First-principles data

bulk SiGe (F-43m) in which 3.7% of the germanium sites are occupied by aluminum (impurity density 8.7×10²⁰ cm⁻³), ordered alloy, periodic array of neutral dopants, at the undoped r2SCAN lattice, no spin-orbit coupling by DFT-r2SCAN (remark: not checked against measurements) -> Fermi level penetration into the valence band (rigid bands of the pure host, same hole density) 0.328 eV, Fermi-level DOS of the undoped crystal in the rigid-band approximation (RBA) at the same hole density p 4.3e+21 per eV per cm³
gaseous InH(OtBu), name: (tert-butoxo)hydridoindium by ωB97M-V//ωB97X-D3(BJ) -> In 5p AO contribution to the ionized MO (vertical ionization) 30 %, In 5s AO contribution to the ionized MO (vertical ionization) 30 %, H 1s AO contribution to the ionized MO (vertical ionization) 15 %, O 2p AO contribution to the ionized MO (vertical ionization) 14 %, vacated-MO fraction outside the free atoms' occupied AO shells (vertical ionization) 7 %, RMS radius of the orbital vacated by vertical ionization 2.0 angstrom
isolated neutral Zn–Au diatomic system, lowest electronic state found, spin-unrestricted by scalar-relativistic r²SCAN -> total spin squared ⟨S²⟩ at an interatomic distance of 0.35 Å 3.75, total spin squared ⟨S²⟩ at an interatomic distance of 0.4 Å 3.75, total spin squared ⟨S²⟩ at an interatomic distance of 0.45 Å 3.75, total spin squared ⟨S²⟩ at an interatomic distance of 0.5 Å 0.76, total spin squared ⟨S²⟩ at an interatomic distance of 0.6 Å 0.76, total spin squared ⟨S²⟩ at an interatomic distance of 0.7 Å 0.76
polar orthorhombic HfO₂ (space group 29) with cation-site Ba at 9.38% and compensating O vacancies on 4.69% of the O sublattice, stress-free, one quasi-random Hf29Ba3O61 cell, single domain, axis 1 the long one and 3 along the polarization as counted from fluorite by DFT-r2SCAN (remark: not checked against measurements; a more distorted form of the stress-free polar phase is lower) -> piezoelectric strain coefficient d33 -3.4 pm/V, piezoelectric strain coefficient d31 -5.2 pm/V, piezoelectric strain coefficient d32 -3.6 pm/V, piezoelectric strain coefficient d15 -5.2 pm/V, piezoelectric strain coefficient d24 3.5 pm/V, film piezoelectric modulus d33,f under substrate clamping, along c -5.92 pm/V
Si(001)-2x1:H, reaction Si3H8(g) + H* → Si2H5* + SiH4(g) (exchange with a surface group; the molecule's Si atom gives one of its own H atoms to the leaving group, and takes the surface's) at a surface Ge atom next to Ge, 2.36 nm² cell by rev-vdW-DF2//r²SCAN+rVV10 (remark: not checked against measurements) -> surface reaction barrier from the adsorbed reactant, E_act 1.67 eV, transition-state energy relative to the separated reactants 1.23 eV, barrier for the back reaction of the adsorbed products 1.97 eV, effective energy barrier including the desorption step (largest climb from any state to any later state) 1.67 eV
gaseous Si(NH2)2, name: diamidosilicon by ωB97M-V without VV10//ωB97X-D3(BJ) (remark: not checked against measurements) -> static electronic polarizability (αxx + αyy + αzz)/3 7.67 Å^3
gaseous Zn2(C7H12NS2)4 (C7H12NS2 has SMILES S=C([S-])N1CCCCCC1), from the crystal with space group P21/c, 2 formula units per primitive cell by rev-vdW-DF2 -> molecular dipole moment 0.00 D, mean Zn–S bond distance 2.379 angstrom
Ta-substituted SnO₂ (P42/mnm, Sn-site dopant fraction x = 4.17%, N_Ta = 1.1×10²¹ cm⁻³), periodic array of neutral dopants, at the undoped r2SCAN lattice, no spin-orbit coupling by LAK on r²SCAN geometries (remark: not checked against measurements) -> Fermi level relative to the conduction band minimum of the undoped host at the same electron concentration with a jellium background 1.253 eV